Calculated properties

Task: estimate the HSE06 hybrid DFT result for a vacancy–Ba defect pair (VO–BaHf) in monoclinic HfO2 (charge -3, spin 1/2, on the O site with 3 Hf at a mean 2.08 Å, about C1 symmetry, nucleus: Hf with 7 O at 2.05 to 2.24 Å, 3.49 Å from the atom with the most spin) (remark: hardly checked against measurements for such a metal; the orbital term is left out, and may be large; the isotropic part lacks core polarization).
Answer: Hf-177 isotropic HFCC 12.2 MHz and ¹⁷⁷Hf dipolar HFC A_dip (A∥ = A_iso + 2A_dip) 0.53 MHz